First-principles data

amorphous InGaZnO₄ quenched at 270 K/ps, O atom (bonded to 1 In, 1 Ga and 1 Zn at 1.87 to 2.14 Å), defect-free, melt-quenched sample 8; r2SCAN (remark: such values missed their lab check; a learned potential made the glass); C_Q(¹⁷O) 5.24 MHz; quadrupolar asymmetry 0.88